r2SCAN ΔSCF on r2SCAN+rVV10 geometries gives a surface Cu atom (bonded to 9 Cu, and to N of the adsorbate; 0.2 Å above the adsorbate-free surface's top heavy atom) beside intact adsorbed SiH2(NEt2)2 on bare (111)-oriented copper surface (adsorbed at a surface density of 0.67 × 10¹⁴ per cm²) (remark: its lab check passed, but had no case like this) a Cu 2p3/2 core-level binding energy relative to EF (calibrated against one experimental peak) of 932.56 eV, a ΔBE(Cu 2p3/2) vs. the substrate peak of -0.24 eV, a ΔBE_initial(Cu 2p3/2) vs. substrate peak of -0.29 eV and a ΔBE_final(Cu 2p3/2) vs. substrate peak of 0.05 eV.